compound; symmetry; case; functional; remark; result
Zn2AlTe4; P-42m; -; r2SCAN+SOC; -; electronic density of states near the Fermi level (within about 0.4 eV) 0.481 states/eV per atom
orthorhombic Sr2Au5Al5; Pmmm, orthorhombic; substitutional Pd impurity at the Au site (next to 6 Al), substitution level 1/10; WC; -; electronic density of states near the Fermi level (within about 0.4 eV) 0.397 states/eV per atom
tetragonal Ca2PdZn4Si3; P-4m2, tetragonal; -; HSE06 hybrid DFT; -; electronic density of states near the Fermi level (within about 0.4 eV) 0.261 states/eV per atom
cubic La6AlCrO2; Fm-3m, cubic; -; DFT (PBEsol); doubtful: two programs disagree under PBEsol; "electronic density of states near the Fermi level (within about 0.4 eV) 0.907 states/eV per atom; E_Hill 85.25 GPa; highest spin magnetic moment among all atomic sites 3.655 μ_B; enthalpy of mixing ΔH_mix from the Pm-3m end members La3AlO and La3CrO 14.85 meV/atom; Poisson's ratio (Voigt–Reuss–Hill average) 0.294; longitudinal wave speed cL in a polycrystal 4.206 km/s"
L12 PtNi3; Pm-3m, cubic; -; DFT (PBEsol); -; "electronic density of states near the Fermi level (within about 0.4 eV) 1.506 states/eV per atom; DOS spin polarization near EF -50.38 %; highest spin magnetic moment among all atomic sites 0.709 μ_B"
rhombohedral MgScS2; R-3m, rhombohedral; neutral S self-interstitial, supercell size: 28 atoms; GAM; -; electronic density of states near the Fermi level (within about 0.4 eV) 0.359 states/eV per atom
tetragonal MgSc2Au; P4/mmm, tetragonal; neutral Sc-site vacancy, supercell size: 32 atoms; TM; -; electronic density of states near the Fermi level (within about 0.4 eV) 0.735 states/eV per atom
hexagonal LaTa6Sn6; P6/mmm, hexagonal; -; BLYP; -; electronic density of states near the Fermi level (within about 0.4 eV) 0.401 states/eV per atom
trigonal Hf6IrSb2; P31m, trigonal; substitutional Pb impurity at the Sb site, substitution level 1/6; DFT (PBEsol); -; electronic density of states near the Fermi level (within about 0.4 eV) 0.686 states/eV per atom
hafnium indium carbide MAX phase; -; substitutional Ta impurity at the Hf site, 6.25% Ta substitution; r2SCAN meta-GGA; -; electronic density of states near the Fermi level (within about 0.4 eV) 0.248 states/eV per atom
La3Ru2Zn9; C2/m; neutral O interstitial, 28-atom cell; r2SCAN meta-GGA; -; electronic density of states near the Fermi level (within about 0.4 eV) 0.541 states/eV per atom
cubic Ti6IrBi; Pm-3, cubic; substitutional Ni impurity at the Ir site, substitution level 1/4; DFT (PBEsol); -; electronic density of states near the Fermi level (within about 0.4 eV) 1.144 states/eV per atom
Y6SbP2S3; P-1; Cl substituting for S (site 2 of 2), 1 in 9; HSE12s; -; electronic density of states near the Fermi level (within about 0.4 eV) 0.290 states/eV per atom
Pd5SnP; P4/mmm; In substituting for Sn, 1 in 4; r2SCAN meta-GGA; -; electronic density of states near the Fermi level (within about 0.4 eV) 0.345 states/eV per atom
LaYP2; P4/mmm; neutral P vacancy (next to 4 La and 2 Y), 32-atom cell; r2SCAN meta-GGA; -; electronic density of states near the Fermi level (within about 0.4 eV) 0.244 states/eV per atom
orthorhombic ZrTi6VN4; Amm2, orthorhombic; neutral Ti-site vacancy (site 2 of 3), supercell size: 24 atoms; TASK; -; electronic density of states near the Fermi level (within about 0.4 eV) 0.504 states/eV per atom
U3O8; P-31m; -; OFR2; doubtful; "electronic density of states near the Fermi level (within about 0.4 eV) 0.775 states/eV per atom; DOS spin polarization near EF 68.14 %"
cubic TiNi7; Fm-3m, cubic; substitutional vanadium impurity at the Ti site, substitution level 1/4; r2SCAN+rVV10; -; "electronic density of states near the Fermi level (within about 0.4 eV) 0.955 states/eV per atom; DOS spin polarization near EF -62.91 %; total spin magnetic moment of the cell 11.64 μ_B; highest spin magnetic moment among all atomic sites 0.974 μ_B"
orthorhombic PtCo5Al6; Cmmm, orthorhombic; -; HSE06 hybrid DFT; -; "electronic density of states near the Fermi level (within about 0.4 eV) 0.296 states/eV per atom; DOS spin polarization near EF -5.71 %; highest spin magnetic moment among all atomic sites 1.153 μ_B"
hexagonal Fe2CoNi; P-6m2, hexagonal; neutral antisite Fe on the Co sublattice, supercell size: 36 atoms; r2SCAN meta-GGA; -; "electronic density of states near the Fermi level (within about 0.4 eV) 0.876 states/eV per atom; DOS spin polarization near EF -69.27 %; total spin magnetic moment of the cell 71.48 μ_B; highest spin magnetic moment among all atomic sites 2.942 μ_B"
Y2AuZn7; C222; Al substituting for Zn (site 2 of 5), 1 in 21; r2SCAN meta-GGA; -; electronic density of states near the Fermi level (within about 0.4 eV) 0.484 states/eV per atom
trigonal TaNb2MoC2; P3m1, trigonal; -; optPBE-vdW; -; electronic density of states near the Fermi level (within about 0.4 eV) 0.393 states/eV per atom
TlPdF3; Pm-3m; neutral F interstitial, 40-atom cell; r2SCAN meta-GGA; -; electronic density of states near the Fermi level (within about 0.4 eV) 0.276 states/eV per atom
filled skutterudite LaOs4As12; -; neutral As-site vacancy, supercell size: 34 atoms; DFT (PBEsol); -; electronic density of states near the Fermi level (within about 0.4 eV) 0.220 states/eV per atom
cubic MoAl; Fd-3m, cubic; -; r2SCAN meta-GGA; doubtful: the average over energy may be far from the value at the Fermi level itself, and can even change the other way; electronic density of states near the Fermi level (within about 0.4 eV) 0.326 states/eV per atom
hexagonal Nb4C2SiGe; P-6m2, hexagonal; substitutional O impurity at the C site, substitution level 1/8; DFT (PBEsol); -; electronic density of states near the Fermi level (within about 0.4 eV) 0.412 states/eV per atom
quadruple perovskite CaPd3V4O12; -; -; SCAN+rVV10; -; "electronic density of states near the Fermi level (within about 0.4 eV) 0.421 states/eV per atom; DOS spin polarization near EF 79.65 %; highest spin magnetic moment among all atomic sites 1.083 μ_B"
NbReS4; P-1; -; rVV10; -; "electronic density of states near the Fermi level (within about 0.4 eV) 0.376 states/eV per atom; G_Hill 23.73 GPa; E_Hill 61.25 GPa; Poisson's ratio (Voigt–Reuss–Hill average) 0.290"
tetragonal Sc4ZrPd5; P4/mmm, tetragonal; substitutional Mg impurity at the Sc site (site 2 of 2), 5% Mg substitution; HSE12; doubtful: the cell isn't fully relaxed; electronic density of states near the Fermi level (within about 0.4 eV) 0.523 states/eV per atom
Ni3Au3Te8; R-3m; As substituting for Au (4-fold site), 1 in 6; DFT (PBEsol); -; electronic density of states near the Fermi level (within about 0.4 eV) 0.603 states/eV per atom
hexagonal MgPdGa; P-62m, hexagonal; -; DFT-LDA; -; electronic density of states near the Fermi level (within about 0.4 eV) 0.362 states/eV per atom
tetragonal CaPt2ZnSi; P4/nmm, tetragonal; -; optB88-vdW; -; electronic density of states near the Fermi level (within about 0.4 eV) 0.466 states/eV per atom